Simulation summary

When PbC12N4H10Cl2 [P-1] is calculated with DFT-HSE06, the theoretical direct gap E_g^dir is 2.85 eV, the theoretical band gap in the presence of spin-orbit coupling is 2.78 eV and the theoretical smallest direct gap including spin–orbit coupling (SOC) is 2.82 eV. When MgCu2O4 [No. 227] is calculated with DFT-HSE06, the theoretical direct gap E_g^dir is 2.47 eV. When C30H24Cl2N8O2 [No. 2] is calculated with DFT-HSE06, the theoretical direct gap E_g^dir is 3.65 eV and the theoretical band gap in the presence of spin-orbit coupling is 3.62 eV. When cubic double perovskite NbGdBa2O6 is calculated with DFT-HSE06, the theoretical direct gap E_g^dir is 4.43 eV. When Ba2IrTaO6 [Fm-3m] is calculated with DFT-HSE06, the theoretical direct gap E_g^dir is 3.26 eV, the theoretical band gap in the presence of spin-orbit coupling is 3.12 eV and the theoretical smallest direct gap including spin–orbit coupling (SOC) is 3.17 eV. When BiLuCl6 [No. 5] is calculated with DFT-HSE06, the theoretical direct gap E_g^dir is 5.05 eV, the theoretical band gap in the presence of spin-orbit coupling is 3.83 eV and the theoretical smallest direct gap including spin–orbit coupling (SOC) is 3.92 eV. We ran DFT-HSE06 on ZnAg2O4 [No. 88] and found that its theoretical direct gap E_g^dir is 2.25 eV and its theoretical band gap in the presence of spin-orbit coupling is 2.18 eV. When HgAsO3 [No. 162] is calculated with DFT-HSE06, the theoretical direct gap E_g^dir is 2.86 eV, the theoretical band gap in the presence of spin-orbit coupling is 2.54 eV and the theoretical smallest direct gap including spin–orbit coupling (SOC) is 2.86 eV.